Computed values

transition-state theory on r2SCAN+rVV10 (no better than guessing on published processes) run on bare Ru(0001) versus hydroxylated monoclinic ZrO2(-111), with 4.5 bridging OH per nm², initial uptake of tricarbonyl(trimethylenemethane)ruthenium after the inhibitor (dimethylamino)trimethylsilane (100 Pa; a layer with a one-molecule gap in each cell wherever it stays), partial pressure of the precursor: 10 Pa (remark: this method missed its lab check on sticking probabilities; first steps on ideal surfaces, not a film's selectivity; the limits are for a further step that takes 1 s or no time; this approach missed its lab check on selectivity; uptake on Ru(0001) may be too high) finished: lower limit of log10 of the uptake rate on Ru(0001) over that on ZrO2 (150 °C) = 10.4, upper limit of log10 of the uptake rate on Ru(0001) over that on ZrO2 (150 °C) = 17.6